First-principles data

| Crystal | Symmetry | System | Functional | Remark | Result |
|---|---|---|---|---|---|
| LiNiVO4 | Imma, No. 74 | - | r²SCAN+U | - | calculated band gap 2.98 eV |
| (001) LiLa2BiO6 surface | P21/c, No. 14 | - | r²SCAN | - | surface energy 0.90 J/m2 |
| KNbSe2 | P63/mmc | - | the study of doping limits (r²SCAN+rVV10, against HSE06's band edges) | - | p-type doping limit above the valence-band top -2.09 eV; n-type doping limit below the conduction-band bottom 1.51 eV |
| W3TeSe5 | P-62m | - | r²SCAN+rVV10 | - | magnetic moment 0.00 μB/atom |
| NaMg2GaTe4 | C2/m | (001) surface | r²SCAN+rVV10 | - | ionization potential 4.18 eV |
| TaMo2Te4 | P-1, No. 2 | - | r²SCAN | - | shear modulus 20 GPa; Young's modulus 50 GPa |
| K7Mo3O13 | Cmc21, No. 36 | - | r²SCAN+U | - | calculated band gap 2.09 eV |
| (201) CuV2O6 surface | P21/c, No. 14 | - | r²SCAN | - | surface energy 0.52 J/m2 |
| (0001) Ba13W10O39 surface | R-3m, No. 166 | - | r²SCAN | on the second side of (0001), next to Ba and O | barrier to splitting gaseous H2 in r2SCAN 2.27 eV; transition-state energy for splitting H2 in r2SCAN 2.27 eV |
| Ti24Ge5N21 | P-3m1, No. 164 | - | r²SCAN, with faces that a learned potential relaxed and DFT didn't | - | formation energy of a 5 nm particle, from slabs that a learned potential relaxed and DFT didn't -1.537 eV per atom |
| GaVCl3 | R3c, No. 161 | - | HSE06 | - | calculated band gap 3.69 eV |
| MgAl2TiO6 | R3 | - | r²SCAN+U | - | shear modulus 126 GPa; Young's modulus 317 GPa |